melt-quenched amorphous Ge0.27Te0.17Se0.56 by r²SCAN+rVV10 (remark: a learned potential made the glass) -> ε∞ 7.47, static dielectric constant (electronic + ionic) 10.7
melt-quenched amorphous Ti0.79Ta0.21O2.1 by r²SCAN+rVV10 (remark: a learned potential made the glass) -> ε∞ 5.43, static dielectric constant (electronic + ionic) 31.5
melt-quenched amorphous Ta0.54Y0.29Zr0.17O2.125 by r²SCAN+rVV10 (remark: a learned potential made the glass) -> ε∞ 4.35, static dielectric constant (electronic + ionic) 20.5
melt-quenched amorphous Al0.65Ta0.35O1.85 by r²SCAN+rVV10 (remark: a learned potential made the glass) -> ε∞ 3.33, static dielectric constant (electronic + ionic) 10.7
melt-quenched amorphous Bi0.63Pb0.37O1.315 by r²SCAN+rVV10 (remark: a learned potential made the glass) -> ε∞ 5.30, static dielectric constant (electronic + ionic) 25.7
melt-quenched amorphous Bi0.46Ga0.4Te0.14O1.57 by r²SCAN+rVV10 (remark: a learned potential made the glass) -> ε∞ 4.42, static dielectric constant (electronic + ionic) 19.6
amorphous Sn67Zn26W7 oxide by r²SCAN+rVV10 (remark: a learned potential made the glass) -> ε∞ 4.21, static dielectric constant (electronic + ionic) 13.8
melt-quenched amorphous Ga0.45In0.36Sn0.11Zn0.08O1.515 by r²SCAN+rVV10 (remark: a learned potential made the glass) -> ε∞ 4.07, static dielectric constant (electronic + ionic) 14.3
melt-quenched amorphous In0.73Al0.13Sn0.08Ga0.06O1.54 by r²SCAN+rVV10 (remark: a learned potential made the glass) -> ε∞ 4.19, static dielectric constant (electronic + ionic) 14.8
melt-quenched amorphous Ge0.39Te0.33Se0.28 by r²SCAN+rVV10 (remark: a learned potential made the glass) -> ε∞ 12.9, static dielectric constant (electronic + ionic) 22.1
amorphous Si45As25Se30 by r²SCAN+rVV10 (remark: a learned potential made the glass) -> ε∞ 8.45, static dielectric constant (electronic + ionic) 10.4
amorphous Si49Y30B21 oxide by r²SCAN+rVV10 (remark: a learned potential made the glass) -> ε∞ 2.72, static dielectric constant (electronic + ionic) 7.45
melt-quenched amorphous lanthanum hafnium oxynitride (Hf/(La+Hf) = 0.38, N/(N+O) = 0.1) by r²SCAN+rVV10 (remark: a learned potential made the glass) -> ε∞ 4.57, static dielectric constant (electronic + ionic) 26.5
melt-quenched amorphous As0.05Te0.09Se0.86 by r²SCAN+rVV10 (remark: a learned potential made the glass) -> ε∞ 8.55, static dielectric constant (electronic + ionic) 11.8
melt-quenched amorphous Zr0.9Al0.1O1.95 by r²SCAN+rVV10 (remark: a learned potential made the glass) -> ε∞ 4.47, static dielectric constant (electronic + ionic) 22.6
melt-quenched amorphous As0.41Se0.59 by r²SCAN+rVV10 (remark: a learned potential made the glass) -> ε∞ 8.51, static dielectric constant (electronic + ionic) 12.7
melt-quenched amorphous Ta0.6Nb0.3Y0.1O2.4 by r²SCAN+rVV10 (remark: a learned potential made the glass) -> ε∞ 4.26, static dielectric constant (electronic + ionic) 20.9
melt-quenched amorphous Ga0.6Sn0.4O1.7 by r²SCAN+rVV10 (remark: a learned potential made the glass) -> ε∞ 3.95, static dielectric constant (electronic + ionic) 13.6
amorphous In20As8Te72 by r²SCAN+rVV10 (remark: a learned potential made the glass) -> ε∞ 15.8, static dielectric constant (electronic + ionic) 32.8
amorphous Sn42Ga29In15Zn14 oxide by r²SCAN+rVV10 (remark: a learned potential made the glass) -> ε∞ 4.13, static dielectric constant (electronic + ionic) 14.6
melt-quenched amorphous Al0.68Mg0.22Si0.1O1.44 by r²SCAN+rVV10 (remark: a learned potential made the glass) -> ε∞ 2.75, static dielectric constant (electronic + ionic) 8.20
melt-quenched amorphous yttrium silicon aluminum oxynitride (Si/(Y+Si+Al) = 0.33, Al/(Y+Si+Al) = 0.3, N/(N+O) = 0.15) by r²SCAN+rVV10 (remark: a learned potential made the glass) -> ε∞ 3.32, static dielectric constant (electronic + ionic) 12.0
amorphous Zn56Ge24In20 oxide by r²SCAN+rVV10 (remark: a learned potential made the glass) -> ε∞ 3.91, static dielectric constant (electronic + ionic) 13.4
amorphous Ge36Te39S25 by r²SCAN+rVV10 (remark: a learned potential made the glass) -> ε∞ 11.1, static dielectric constant (electronic + ionic) 21.3